{"formula": "an isolated pair of neutral Rh and In atoms", "case": "lowest electronic state found", "xc": "scalar-relativistic r2SCAN", "ε_HOMO(R = 0.8 Å) [eV]": -5.57, "ε_HOMO(R = 0.9 Å) [eV]": -5.79, "ε_HOMO(R = 1 Å) [eV]": -5.33, "ε_HOMO(R = 1.1 Å) [eV]": -4.92, "ε_HOMO(R = 1.2 Å) [eV]": -4.39, "ε_HOMO(R = 1.3 Å) [eV]": -4.21}
{"formula": "isolated neutral Si–Cl atom pair", "case": "lowest-energy electronic state found", "xc": "scalar-relativistic r2SCAN", "ε_HOMO(R = 0.125 Å) [eV]": -2.92, "ε_HOMO(R = 0.15 Å) [eV]": -2.71, "ε_HOMO(R = 0.2 Å) [eV]": -2.15, "ε_HOMO(R = 0.25 Å) [eV]": -5.84, "ε_HOMO(R = 0.3 Å) [eV]": -7.05, "ε_HOMO(R = 0.35 Å) [eV]": -8.01}